Simulation summary

Calculations on a 2D sheet of Sb<sub>2</sub>SeTe<sub>2</sub> with PET-OMat-S (machine-learned potential) yield a lowest optical phonon at the zone centre (negative if imaginary) of 47.02 cm⁻¹.
With SevenNet-0+D3(BJ) (machine-learned potential), we obtain for Si<sub>3</sub>N<sub>4</sub> [No. 220] (in the unit cell of Ge<sub>3</sub>N<sub>4</sub>) a lowest optical phonon at the zone centre (negative if imaginary) of 258.0 cm⁻¹.
With PET-MAD-S 1.6 (machine-learned potential), we obtain for LaPtSb [No. 187] a lowest optical phonon at the zone centre (negative if imaginary) of 34.68 cm⁻¹.
Calculations on half-Heusler MgCuBi [F-43m] (+2.25% biaxial strain in the (110) plane) with DFT-PBEsol yield a lowest optical phonon at the zone centre (negative if imaginary) of 127.6 cm⁻¹.
Calculations on GaN [No. 194] with rev-vdW-DF2 yield a lowest optical phonon at the zone centre (negative if imaginary) of 12.55 cm⁻¹.
Calculations on HfTiO<sub>4</sub> [No. 26] (+1.5% (100) biaxial strain) with DFT-PBEsol yield a lowest optical phonon at the zone centre (negative if imaginary) of 38.20 cm⁻¹, a mean electronic relative permittivity of 3.683 and a long-wavelength refractive index (mean over directions) of 1.919. Experiment gives HfTiO4 (orthorhombic, Pbcn) a refractive index of 2.2 (film, at 550 nm, annealed, XPS Hf:Ti 0.38:0.62).
Calculations on In<sub>3</sub>AlGaN<sub>5</sub> [No. 8] with MACE-MPA-0 (machine-learned potential) yield a lowest optical phonon at the zone centre (negative if imaginary) of 77.78 cm⁻¹.
Calculations on Nb<sub>3</sub>W<sub>3</sub>Al<sub>2</sub> [No. 25] with PET-MAD-S 1.6 (machine-learned potential) yield a lowest optical phonon at the zone centre (negative if imaginary) of 100.2 cm⁻¹.
With PET-OMat-S (machine-learned potential), we obtain for YSc<sub>2</sub>Al<sub>2</sub>N<sub>5</sub> [No. 160] a lowest optical phonon at the zone centre (negative if imaginary) of 97.74 cm⁻¹.
With rev-vdW-DF2, we obtain for LiSbO<sub>2</sub> [No. 99] (-0.8% uniaxial strain parallel to [110]) a lowest optical phonon at the zone centre (negative if imaginary) of 248.8 cm⁻¹.
With MACE-MPA-0 (machine-learned potential), we obtain for KBiHf<sub>2</sub>O<sub>6</sub> [No. 38] a lowest optical phonon at the zone centre (negative if imaginary) of 39.19 cm⁻¹.
Calculations on MgZn<sub>2</sub>O<sub>3</sub> [No. 156] (+1.5% (0001) biaxial strain, out-of-plane dimension fixed) with PET-MAD-S 1.6 (machine-learned potential) yield a lowest optical phonon at the zone centre (negative if imaginary) of 85.14 cm⁻¹.
With DFT-r2SCAN, we obtain for HgZnSTe [R3m] (at 8 GPa) a lowest optical phonon at the zone centre (negative if imaginary) of 20.88 cm⁻¹.
Calculations on WC-type MoP with DFT (LDA) yield a lowest optical phonon at the zone centre (negative if imaginary) of 418.4 cm⁻¹.
Calculations on Ni3Si [Pm-3m] (+2.4% biaxial strain in the (111) plane) with DFT-PBEsol yield a lowest optical phonon at the zone centre (negative if imaginary) of 182.6 cm⁻¹.
With DFT-PBE, we obtain for fluorite CdF<sub>2</sub> [No. 225] (+2.4% (111) biaxial strain, out-of-plane dimension fixed) a lowest optical phonon at the zone centre (negative if imaginary) of 161.3 cm⁻¹, a mean electronic relative permittivity of 2.835, a long-wavelength refractive index (mean over directions) of 1.684 and a birefringence (extraordinary less ordinary index) of 0.006. Experiment gives unstrained CdF2 (Fm-3m) a refractive index of 1.56 (at 589 nm, 298 K). Experiment gives unstrained CdF2 (fluorite, Fm-3m) an electronic permittivity of 2.4 (80 K).
With MACE-MPA-0 (machine-learned potential), we obtain for PbMgZr2O6 [P4/mmm] a lowest optical phonon at the zone centre (negative if imaginary) of -213.3 cm⁻¹.
With DFT-PBEsol, we obtain for stannite-type CuZn<sub>2</sub>GaS<sub>4</sub> (+1% uniaxial strain parallel to [001]) a lowest optical phonon at the zone centre (negative if imaginary) of 86.75 cm⁻¹.
Calculations on LiFeNbO4 [Imma] with PET-OMat-S (machine-learned potential) yield a lowest optical phonon at the zone centre (negative if imaginary) of -133.1 cm⁻¹.
Calculations on Zr<sub>3</sub>Sn<sub>3</sub>N<sub>8</sub> [No. 174] with DFT-PBE yield a lowest optical phonon at the zone centre (negative if imaginary) of 56.11 cm⁻¹.
Calculations on InGaAs2 [P3m1] (+1.5% biaxial strain in the (11-20) plane) with PET-OMat-S+D3(BJ) (machine-learned potential) yield a lowest optical phonon at the zone centre (negative if imaginary) of 41.98 cm⁻¹.
Calculations on FePt<sub>2</sub>Pd [No. 123] with PET-OMat-S (machine-learned potential) (remark: not the ground state) yield a lowest optical phonon at the zone centre (negative if imaginary) of 100.4 cm⁻¹.
Calculations on ZnZr<sub>2</sub> [No. 139] with DFT (LDA) yield a lowest optical phonon at the zone centre (negative if imaginary) of 113.1 cm⁻¹.
With MACE-MPA-0 (machine-learned potential), we obtain for TaNb<sub>4</sub>N<sub>5</sub> [No. 38] a lowest optical phonon at the zone centre (negative if imaginary) of 87.45 cm⁻¹.